crystal & symmetry & case & functional & remark & result \\
\hline
Pr2AlO3N & Immm & - & r2SCAN & 4f moments left out & net magnetic moment μ 0.00 μB/atom \\
ordered Hg0.5Cd0.5BeTe2 & I-4 & hydrogen in an interstitial position (H_{i}) & r2SCAN+rVV10, against HSE06's band edges & - & defect donor level below the conduction band edge 1.04 eV; acceptor ionisation energy (EA − EV) 0.98 eV; depth of the defect's deepest level from the nearer band edge 0.98 eV; E_f(H_i⁺, EF = E_VBM) 1.07 eV \\